Simulation summary

crystal  space group  theory  result
Nb4GeB2As  P-6m2  r²SCAN  intraband plasma frequency 3.63 eV; rms electron group velocity at E_F 4.48 ×10⁵ m/s; product of electrical resistivity ρ and carrier mean free path λ 18.5 ×10⁻¹⁶ Ω m²; ω_p,min 2.71 eV; ω_p,max 4.97 eV; resistivity × MFP along the best axis 11.0 ×10⁻¹⁶ Ω m²
Sr2MgCu4Ge3  P-4m2  r²SCAN  intraband plasma frequency 4.51 eV; rms electron group velocity at E_F 5.90 ×10⁵ m/s; product of electrical resistivity ρ and carrier mean free path λ 15.9 ×10⁻¹⁶ Ω m²; ω_p,min 4.10 eV; ω_p,max 4.70 eV; resistivity × MFP along the best axis 14.7 ×10⁻¹⁶ Ω m²
MnRhZnGa  F-43m  r²SCAN  intraband plasma frequency 5.98 eV; rms electron group velocity at E_F 7.20 ×10⁵ m/s; product of electrical resistivity ρ and carrier mean free path λ 10.4 ×10⁻¹⁶ Ω m²; spin polarisation of the current 43 %
MgRuSi2  Cmcm  r²SCAN  intraband plasma frequency 2.19 eV; rms electron group velocity at E_F 4.10 ×10⁵ m/s; product of electrical resistivity ρ and carrier mean free path λ 51.1 ×10⁻¹⁶ Ω m²; ω_p,min 2.03 eV; ω_p,max 2.37 eV; resistivity × MFP along the best axis 46.7 ×10⁻¹⁶ Ω m²
HfFeGe2  P4/nmm  r²SCAN  intraband plasma frequency 3.12 eV; rms electron group velocity at E_F 3.99 ×10⁵ m/s; product of electrical resistivity ρ and carrier mean free path λ 22.2 ×10⁻¹⁶ Ω m²; ω_p,min 1.29 eV; ω_p,max 3.71 eV; resistivity × MFP along the best axis 16.0 ×10⁻¹⁶ Ω m²
CoBiSb  Pmn21  r²SCAN  intraband plasma frequency 3.25 eV; rms electron group velocity at E_F 5.13 ×10⁵ m/s; product of electrical resistivity ρ and carrier mean free path λ 24.4 ×10⁻¹⁶ Ω m²; ω_p,min 2.41 eV; ω_p,max 4.28 eV; resistivity × MFP along the best axis 13.6 ×10⁻¹⁶ Ω m²
Sc7SnS5  Cmcm  r²SCAN  intraband plasma frequency 2.58 eV; rms electron group velocity at E_F 2.52 ×10⁵ m/s; product of electrical resistivity ρ and carrier mean free path λ 20.3 ×10⁻¹⁶ Ω m²; ω_p,min 2.06 eV; ω_p,max 3.04 eV; resistivity × MFP along the best axis 15.0 ×10⁻¹⁶ Ω m²
HfNbRu2  Fm-3m  r²SCAN  intraband plasma frequency 4.76 eV; rms electron group velocity at E_F 4.15 ×10⁵ m/s; product of electrical resistivity ρ and carrier mean free path λ 10.3 ×10⁻¹⁶ Ω m²; spin polarisation of the current 5 %